Computed values

Calculations on subsurface interstitial S under the Ru(10-10) surface (1.4 S atoms/nm², most stable site 2.15 to 4.3 Å deep) with rev-vdW-DF2 (remark: metastable, as a structure with a displaced host atom lies lower) yield a vibrational wavenumber of S in the frozen host (lowest of its three modes) of 383 cm⁻¹, a ν_mid(S) (middle of 3 modes, fixed host) of 481 cm⁻¹ and a S vib. freq. (fixed host, max. of 3 modes) of 511 cm⁻¹.
With rev-vdW-DF2, we obtain for the S/Ti(0001) penetration TS (S coverage 1.9 × 10¹⁴ cm⁻², lowest-energy adsorption site ↔ lowest-energy subsurface site no deeper than 2.15 Å) (remark: magnetic, but relaxed without spin; a whole plane shifted sideways, so it may depend on the slab's size; rough, as the saddle is mainly a motion of other atoms) a S vibrational frequency (lower of two transverse modes, frozen lattice) of 272 cm⁻¹ and a higher frequency of the two S modes orthogonal to the reaction coordinate in a rigid host of 361 cm⁻¹.